DFT results

| Compound | Theory | Remark | Dissociation energy at 0 K [eV] |
|---|---|---|---|
| gas-phase dissociation Ta(NtBu)⁻ → Ta + NtBu⁻ | ωB97M-V//ωB97X-D3(BJ) | not checked against measurements; unsure, as CCSD(T) disagrees; an atom's spin-orbit lowering may be too small | 5.64 |
| gas-phase dissociation AlMe3(C2H4)⁻ → AlMe3⁻ + C2H4 | ωB97M-V//ωB97X-D3(BJ) | not checked against measurements | 1.06 |
| the gas-phase dissociation WOBr3⁺ → WBr3 + O⁺ | ωB97M-V//ωB97X-D3(BJ) | not checked against measurements | 12.73 |
| loss of Cl⁻ from gaseous HfCl2(OH)2⁻ to give HfCl(OH)2 | ωB97M-V//ωB97X-D3(BJ) | not checked against measurements | 1.96 |